Simulation summary

gaseous TaO2F⁺, doublet, cation of: fluorodioxotantalum; ωB97X-D3(BJ); shortest Ta-O distance (center to ligand): 1.687 Å; longest Ta-O distance (center to ligand): 1.838 Å; Ta-F distance: 1.830 Å; smallest F-Ta-O angle: 107 degrees; largest F-Ta-O angle: 108 degrees; O-Ta-O angle: 97 degrees
gaseous TaO(OMe)3⁺, doublet, cation of: trimethoxooxotantalum; ωB97X-D3(BJ); shortest Ta-O distance (center to ligand): 1.822 Å; longest Ta-O distance (center to ligand): 1.922 Å; smallest O-Ta-O angle: 103 degrees; largest O-Ta-O angle: 114 degrees
gaseous Ta(OEt)5, name: pentaethoxotantalum; ωB97X-D3(BJ); shortest Ta-O distance (center to ligand): 1.910 Å; longest Ta-O distance (center to ligand): 1.920 Å; smallest O-Ta-O angle: 86 degrees; largest O-Ta-O angle: 173 degrees
gaseous Ta(OMe)5⁺, doublet, cation of: pentamethoxotantalum; ωB97X-D3(BJ); shortest Ta-O distance (center to ligand): 1.833 Å; longest Ta-O distance (center to ligand): 2.326 Å; smallest O-Ta-O angle: 78 degrees; largest O-Ta-O angle: 179 degrees
gaseous Ta(OEt)5⁺, doublet, cation of: pentaethoxotantalum; ωB97X-D3(BJ); shortest Ta-O distance (center to ligand): 1.841 Å; longest Ta-O distance (center to ligand): 2.316 Å; smallest O-Ta-O angle: 77 degrees; largest O-Ta-O angle: 178 degrees